Calculated properties

crystal & space group & case & measured & method & remark & result \\
\hline
FePt3Ni2 & P2/m & - & - & DFT (PBEsol) & - & distance from platinum to the closest atom in its first coordination shell 2.600 Å; maximum distance from Pt to its first-shell neighbors 2.692 Å \\
high-temperature clinoenstatite (MgSiO3) & C2/c & +3% biaxial strain in the (001) plane, other dimensions held & - & PW91 & - & E$_{strained}$ − E$_{unstrained}$ 10.87 meV atom⁻¹; direction-averaged in-plane stress σ$_{ip}$ (positive for tension) 5.222 GPa \\
NiSb2 & Pnnm & -1.5% biaxial strain in the (010) plane & - & PET-MAD-S 1.6 (machine-learned potential) & - & E$_{strained}$ − E$_{unstrained}$ 4.881 meV atom⁻¹; direction-averaged in-plane stress σ$_{ip}$ (positive for tension) -2.491 GPa \\
V6CuNi & Pm-3 & - & - & DFT (PBE) & - & formation energy per atom -0.06 eV/atom \\
In3AlN4 & C2/m & +1% uniaxial strain along [001] & - & PET-OMAD-S (machine-learned potential) & - & E$_{strained}$ − E$_{unstrained}$ 0.677 meV atom⁻¹; uniaxial stress (tension positive) 1.825 GPa \\
Cu2GaInO4 & P-3m1 & - & - & SevenNet-0+D3(BJ) (machine-learned potential) & - & volume per atom 12.5 Å³/atom \\
CsTlBr3 & Fm-3m & - & - & DFT-LDA & - & density ρ 5.332 g/cc; mean nearest-neighbour (NN) spacing 3.012 Å; lattice parameter along the a axis 11.29 Å; mean Br-site bond distance (CN = 2) 2.821 Å \\
lead cadmium telluride PbCdTe$_{2}$ & P$\bar{4}$m2 & - & - & DFT (PBE) & - & calculated electronic band gap 0.55 eV \\
Br$_{4}$Cd$_{2}$F$_{2}$Zn & Pmmm & - & - & PET-MAD-S 1.6 (machine-learned potential) & - & formation energy per atom -1.43 eV/atom \\
FH$_{2}$In & P4/mmm & +1.5% uniaxial strain along [001] & - & DFT (PBEsol) & - & density of states N(E) averaged over approximately E$_{F}$ ± 0.2 eV 0.069 states/eV per atom; E$_{strained}$ − E$_{unstrained}$ 2.236 meV atom⁻¹; uniaxial stress (tension positive) 3.170 GPa \\
Ga2SeS & P63mc & - & - & PBEsol+D3 & - & volume per atom 22.4 Å³/atom \\
SrSnNb2O6 & P4/mmm & - & - & DFT-LDA & - & density ρ 6.364 g/cc; mean nearest-neighbour (NN) spacing 2.160 Å; lattice parameter along the a axis 5.647 Å; unit cell dimension c 3.994 Å; mean Sn-site bond distance (CN = 12) 2.837 Å \\
Hf3GeSi2N8 & Pm & - & - & PET-OMAD-S (machine-learned potential) & without LO-TO splitting & top zone-centre optical mode 941 1/cm \\
AsErLaP & R3m & +1.5% uniaxial strain along [0001] & - & DFT (PBE) & - & volume per atom 26.3 Å³/atom \\
ordered NaMnAs$_{0.5}$P$_{0.5}$ & P4mm & - & - & MACE-MPA-0 (machine-learned potential) & not the ground state & formation energy per atom -0.40 eV/atom \\
ordered Ge$_{0.5}$Si$_{2.5}$N$_{4}$ & Pm & +2.25% shear strain between [001] and [010] & - & DFT (PBE) & - & mean nearest-neighbour (NN) spacing 1.749 Å; distance from silicon to the closest atom in its first coordination shell 1.724 Å; maximum distance from Si to its first-shell neighbors 1.770 Å \\
titanium & Fm$\bar{3}$m & - & Ti (P63/mmc): bulk modulus = 105.1 GPa (isothermal) & DFT (PBEsol) & - & compression modulus 115 GPa \\
stishovite (silica) & - & +0.75% shear strain between [110] and [001] & - & PET-OMat-S (machine-learned potential) & - & E$_{strained}$ − E$_{unstrained}$ 0.329 meV atom⁻¹; stress in shear 1.728 GPa \\
PdNiSi & F-43m & - & - & DFT (PBEsol) & - & formation energy per atom -0.19 eV/atom \\
tungsten titanium silicide WTiSi$_{2}$ & Imm2 & -1% uniaxial strain along [001] & - & DFT (PBEsol) & - & volume per atom 14.4 Å³/atom \\
Mn$_{2}$Fe$_{3}$ intermetallic & Fmmm & -2.4% biaxial strain in the (001) plane & - & DFT (PBEsol) & - & net magnetization 1.50 μB per atom \\
iron palladium boride FePd$_{3}$B$_{4}$ & Cm & - & - & DFT (PBEsol) & - & mean Pd-site bond distance (CN = 7) 2.373 Å \\
ordered Hf$_{0.6}$Zr$_{0.4}$N & R$\bar{3}$m & -1.5% uniaxial strain along [010] & - & PET-OMat-S (machine-learned potential) & - & volume per atom 11.8 Å³/atom \\
ordered InP$_{0.625}$As$_{0.375}$ & Pm & - & - & HSE06 hybrid DFT & - & calculated minimum direct band gap 0.828 eV \\
ordered In$_{2}$S$_{2.5}$Se$_{0.5}$ & C2 & +1% uniaxial strain along [100], other dimensions held & - & PET-OMAD-S (machine-learned potential) & without LO-TO splitting & top zone-centre optical mode 321 1/cm \\
ordered W$_{0.75}$Mo$_{0.25}$O$_{3}$ & P4mm & -1.5% biaxial strain in the (001) plane & - & DFT (PBEsol) & - & lattice parameter along the a axis 5.241 Å; unit cell dimension c 7.997 Å; density ρ 6.346 g/cc; mean nearest-neighbour (NN) spacing 1.811 Å; distance from molybdenum to the closest atom in its first coordination shell 1.724 Å; maximum distance from Mo to its first-shell neighbors 1.873 Å \\
calcium zinc oxide CaZnO$_{2}$ & P$\bar{4}$m2 & - & - & r2SCAN+rVV10 & - & orientationally averaged effective hole mass (harmonic average) 3.156 m0 \\
In3Ga2As5 & R3m & +1.6% biaxial strain in the (11-20) plane & - & HSE06 hybrid DFT & - & calculated electronic band gap 0.16 eV \\
D019 Ti3Ga & P63/mmc & - & - & DFT (PBE) & - & formation energy per atom -0.33 eV/atom \\
cadmium tin oxide CdSnO$_{2}$ & P$\bar{6}$m2 & - & - & HSE06 hybrid DFT & - & calculated electronic band gap 0.00 eV \\
Mn₂K₂RbF₇ & I4/mmm & under biaxial strain of +1.5% in the (001) plane, other dimensions fixed & - & MACE-MPA-0 (machine-learned potential) & not the ground state & softest optical mode frequency at q = 0 (negative if unstable) 56.75 1/cm \\
titanium zirconium carbide Ti$_{2}$ZrC$_{3}$ & I4/mmm & - & - & DFT (PBEsol) & - & bulk resistivity × MFP, c direction 31.57 10⁻¹⁶ Ω m² \\